First-principles data

With r2SCAN ΔSCF on r2SCAN+rVV10 geometries, we obtain for a surface Si atom (bonded to 3 Si, and to N of the adsorbate; 1.9 Å below the adsorbate-free surface's top heavy atom) beside reacted tBuNH2 (bonded to the surface, from which Cl came loose) on Si(100)-(2×1), with one Cl on each dimer atom (coverage 0.85 per nm²) (remark: other products may be lower) a Si 2p3/2 core-level binding energy (CLBE, from the surface's pre-adsorption vacuum level, aligned to one measured peak) of 106.01 eV, a binding energy offset of the silicon 2p3/2 photoemission peak from the substrate's own peak of 1.09 eV, an initial-state contribution to the Si 2p3/2 core-level shift relative to the substrate peak of 0.94 eV and a relaxation contribution to the Si 2p3/2 chemical shift with respect to the substrate peak of 0.15 eV.